Within ωB97M-V/SMD//B3LYP-D4, the Si-C bond-breaking step in the wet etch of Si(OH)$_{3}$-CH$_{3}$ (cluster model of an organosilicate low-k dielectric) by aqueous OH⁻ with N(CH$_{3}$)$_{4}$⁺ (associative reaction path, 1 M etchant as a preformed complex, 3 added explicit waters) (remark: this method missed its lab check) is found to have a G(reactant complex) − G(separated reactants) at 25 °C of -9.0 kJ/mol, a first transition-state free energy referenced to the reactants at infinite separation (silicon–oxygen bond formation, 25 °C) of 46.7 kJ/mol, a Gibbs free energy change for forming the intermediate adduct from the separated reactants at 25 °C of 26.1 kJ/mol, a free energy of the second transition state (Si–C bond breaking and hydrogen transfer) relative to the isolated reactants at 25 °C of 116.2 kJ/mol and a ΔG$_{PC}$ relative to isolated reactants (T = 25 °C) of -101.8 kJ/mol.
Within LC-ωPBE-D3(BJ)/SMD//B3LYP-D4, the aqueous cleavage of the Ga-O bond of Ga(OH)2(H2O)-OGa(OH)2(H2O) (a cluster model of Ga2O3) by acetic acid (3 further explicit waters, etchant at 1 mol/L, a path on which the metal first binds the new group) (remark: this method missed its lab check; includes the metal's uptake of water; the metal may hold too few waters; forms with a further bridge, which can be much lower, were left out) is found to have a G(reactant complex) − G(separated reactants) at 25 °C of 4.0 kJ/mol, a free energy of TS1 (Ga–O formation with H transfer) relative to the isolated reactants at 25 °C of 8.1 kJ/mol, a Gibbs energy with respect to the infinitely separated reactants of the intermediate with the bond intact and a new group other than water coordinated to the metal at 25 °C of -17.7 kJ/mol, a Gibbs energy at 25 °C of the second transition state, where the gallium–oxygen bond breaks, referenced to infinitely separated reactants of 24.8 kJ/mol and a ΔG$_{PC}$ relative to isolated reactants (T = 25 °C) of 3.2 kJ/mol.
Within LC-ωPBE-D3(BJ)/SMD//B3LYP-D4, the aqueous cleavage of the Ge-Ge bond of GeH2(GeH3)-GeH3 (a cluster model of germanium) by HO2⁻ (keeping its O-O bond) (extra explicit H2O: 3, etchant: 1 mol/L, pathway: direct, no adduct) (remark: this method missed its lab check) is found to have a G(reactant complex) − G(separated reactants) at 25 °C of 17.5 kJ/mol, a Gibbs energy with respect to the infinitely separated reactants of the intermediate with the bond cleaved and a new group attached to the centre at 25 °C of 108.0 kJ/mol, a relative Gibbs energy of TS2 (hydrogen transfer, 25 °C, separated reactants as zero) of 115.6 kJ/mol and a ΔG$_{PC}$ relative to isolated reactants (T = 25 °C) of 38.2 kJ/mol.
Within LC-ωPBE-D3(BJ)/SMD//B3LYP-D4, the aqueous cleavage of the Si-O bond of Si(OH)3-OSiH3 (a cluster model of SiO2) by HF2⁻ (4 further explicit waters, etchant at 1 mol/L, associative path) (remark: this method missed its lab check) is found to have a G(reactant complex) − G(separated reactants) at 25 °C of 14.3 kJ/mol, a free energy of TS1 (Si–F formation with H transfer) relative to the isolated reactants at 25 °C of 57.1 kJ/mol, a Gibbs free energy change for forming the intermediate adduct from the separated reactants at 25 °C of 35.1 kJ/mol, a G(TS2) − G(separated reactants) for Si–O bond breaking with H transfer at 25 °C of 55.4 kJ/mol and a ΔG$_{PC}$ relative to isolated reactants (T = 25 °C) of 15.5 kJ/mol.